Computed values

r²SCAN predicts that a neutral O vacancy in ilmenite-type ZnTiO3 (R-3) has a change in total cell magnetization due to one vacancy of 0.00 Bohr magnetons.
r²SCANh predicts that Pb7HfSn8Te16 (P1) has a D_calc of 7.25 g/cm^3 and an energy relative to the most stable decomposition products of 84 meV/atom.
HSE predicts that Li5YS4 (Immm) has a calculated minimum direct energy gap of 3.50 eV and a bandgap calculated with spin–orbit coupling (SOC) of 3.40 eV.
r²SCAN+rVV10 predicts that In₂CuLiTe₄ (I4̄, #82) has a D_calc of 5.42 g/cm^3, an energy relative to the most stable decomposition products of 6 meV/atom and a cohesive energy per atom of 3.17 eV atom⁻¹.